First-principles data

r²SCAN on HSE06 geometries predicts that the Ga_Si–Be_Si center in 4H-silicon carbide (4H polytype, charge 0, spin 1/2, on the hexagonal site of Si and the hexagonal site of Si, about C1 symmetry, nucleus: Ga with 4 C at 1.97 to 2.09 Å, part of the defect, 3.57 Å from the atom with the most spin) (remark: not fully relaxed; probably depends on the cell's size) has a ⁶⁹Ga quadrupole coupling constant of 34.2 MHz and a net unpaired spin inside the atomic Voronoi polyhedron of 0.004 electrons.

ωB97M-V with measured sublimation enthalpies gives the reaction Co(Me-amd)2(g) + 5/7 Si2H6(g) → Co(s) + 10/7 [CH3][N]1[SiH]2[N]([CH3])[C]12[CH3](g) + 8/7 CH2NH(g) + 8/7 CH4(g) (Me-amd: N,N'-dimethylacetamidinate) (remark: this method missed its lab check) a ΔH_r at 298 K of -0.26 eV.